Task: estimate the rev-vdW-DF2 result for MoO(PhEt) adsorbed on Mo(321) precovered with 13.2 O per nm² (1.67 nm² cell, PhEt: ethylbenzene) (remark: the layer has a lower arrangement that the search missed).
Answer: nearest-neighbour distance from adsorbate Mo to surface Mo 2.52 angstrom, nearest surface Mo distance from adsorbate O 2.10 angstrom, longest C-C bond length in the adsorbate 1.53 angstrom, maximum Mo-C bond length within the adsorbate 2.44 angstrom and intramolecular Mo–O bond length of the adsorbed species 2.13 angstrom

Task: estimate the r2SCAN with half a core hole result for an O atom (neighbours Ga at 1.81 Å (which has 4 O), Ga at 1.86 Å (4 O)) in amorphous InGaZnO_x (In/Ga/Zn molar ratio 1/2/1) (non-defective cell, melt-quench realization 8, spectrum broadened by 1 eV, photon energies calibrated using the experimental ZnO peak) (remark: such values missed their lab check; a learned potential made the glass).
Answer: oxygen K-edge photoabsorption onset (defined by σ reaching 0.25 Mb) 532.05 eV, center of mass of the O K-edge XAS spectrum between 528 and 548 eV 538.96 eV, E_peak (O K-edge XAS, peak 1 of 4) 535.0 eV, position of the 2nd of 4 oxygen K-edge absorption peaks 538.3 eV, oxygen K-edge NEXAFS peak position (3rd peak out of 4) 540.0 eV and energy of the 4th of 4 peaks in the oxygen K-edge X-ray absorption spectrum 545.8 eV

Task: estimate the RPBE on rescaled r2SCAN geometries result for an extra B atom in amorphous TiN (mean over cells, without zero-point energy) (remark: not checked against measurements; the glass itself settled at a site, which makes this unsure; a most stable site has a host atom moved to another place, and a lower one may have been missed; an unconverged hop may be higher; for H in metallic glasses such barriers are mostly above the measured ones; a learned potential made the glass).
Answer: diffusion activation energy E_D 2.32 eV

Q: What does r2SCAN+rVV10 give for the reaction Ta-N-H* + BCl3 → Ta-N-BCl2* + HCl (next cycle's ligand exchange; following N-H* + TaCl5 → N-TaCl4* + HCl and then N-TaCl4* + NH3 → N-TaCl3(NH2)* + HCl and then N-TaCl3(NH2)* + NH3 → N-TaCl2(NH2)2* + HCl and then N-TaCl2(NH2)2* + NH3 → N-TaCl(NH2)3* + HCl and then N-TaCl(NH2)3* + NH3 → N-Ta(NH2)4* + HCl; the grafted Ta is bonded to one NH of the surface) on β-Si3N4(0001) with NH2 at 6.0 × 10¹⁴ cm⁻² and NH at 6.0 × 10¹⁴ cm⁻² (calculated in a cell of 1.50 square nanometers) (remark: this method missed its lab check on barriers)?
A: The E_act (adsorbed reactants → TS) is 0.94 eV, the barrier height measured from the separated reactants is -1.20 eV, the reverse reaction barrier, measured from an intermediate is 0.81 eV and the overall energy barrier including desorption (largest rise from any state to a subsequent one) is 1.53 eV.